According to r2SCAN, RbCuF₅ (P4/mmm, no. 123) has a formation energy of -1.9 eV per atom.